Computed values

formula	symmetry	system	theory	remark	energy of substitution [eV]
ordered Ga<sub>0.75</sub>Al<sub>0.25</sub>P	#115	carbon on the phosphorus site (C<sub>P</sub>) (next to 4 Ga), 1 in 16	r2SCAN meta-GGA	-	3.0
TiTaSi<sub>4</sub>	#22	molybdenum on the titanium site (Mo<sub>Ti</sub>), 1 in 6	r2SCAN meta-GGA	-	0.8
ordered Si<sub>0.75</sub>Ge<sub>0.25</sub>O<sub>2</sub>	#148	antimony on the silicon site (Sb<sub>Si</sub>), 1 in 6	r2SCAN meta-GGA	doubtful: it includes the strain energy of another functional's geometry	5.8
TaNb<sub>2</sub>C<sub>3</sub>	#164	vanadium on the niobium site, 1 in 8	DFT (PBEsol)	-	0.6